Computed values

Calculations on V$_3$NbTa (space group Cm) (at 9 GPa) with GGA-PBEsol yield a volume of 14 Å³ per atom.
Calculations on Al$_3$CuLa$_2$ (space group Cm) with vdW-DF3-opt2 yield a volume of 22 Å³ per atom.
Calculations on Al$_3$MgBa (space group I$\bar{4}$m2) (-1% uniaxial strain along [100]) with GGA-PBEsol yield a volume of 24 Å³ per atom.
Calculations on W$_2$Nb$_2$CN$_3$ (space group Pmm2) with SOGGA yield a volume of 10 Å³ per atom.